First-principles data

Formula & Symmetry & Case & Functional & Remark & Result & measured \\
\hline
cubic Ba2WReO6 & #225 & - & CHGNet 0.3.0 (machine-learned potential) & without LO-TO splitting & highest-frequency Γ mode without LO–TO splitting 705 1/cm & - \\
tetragonal W2B & #140 & -2% (001) biaxial strain & PW91 & - & calculated E_gap 0.00 eV & unstrained W2B (I4/mcm): band gap 0 eV (a metal, no gap) \\
cubic Sr2CoWS6 & #225 & 8 GPa & LDA & - & maximum spin magnetic moment on a single atom 0.548 Bohr magnetons & - \\
orthorhombic Ba2TiSnO6 & #25 & 6 GPa & PET-MAD-S 1.6+D3(BJ) (machine-learned potential) & - & cell volume per atom 12.9 Å^3/atom & - \\